Computed values

* AgBe6Au11O24 [C2/m]: r2SCAN+rVV10 density 8.91 g/cm³, energy above competing phases 14 meV/atom, cohesive energy 4.25 eV/atom
* SnGe2O6 [P42/mnm]: a calculation of effective masses (r2SCAN on HSE06's structure, without spin-orbit coupling) density-of-states mass of the electrons 0.25 mₑ, density-of-states mass of the holes 1.46 mₑ, mean hole mass 1.49 mₑ, electrons' least distance to the next band, among the states near their edge 2.85 eV, electron mass in the lightest direction 0.22 mₑ, electron mass in the heaviest direction 0.27 mₑ
* TiTa2Au2C2(0001) [R-3m]: r²SCAN work function 4.2 eV
* Ca15OsO16 [Cmcm]: HSE06 computed band gap with spin-orbit coupling 2.92 eV
* RaBa3O4 [Pm-3m]: r²SCAN computed band gap 2.2 eV
* CrB2O6 [P21]: HSE06 computed band gap 3.8 eV
* CaLa5Si12ON21 [P1]: HSE06 computed band gap 4.5 eV
* TlPa3O8 [R-3m]: r2SCAN+rVV10 formation energy -3.5 eV per atom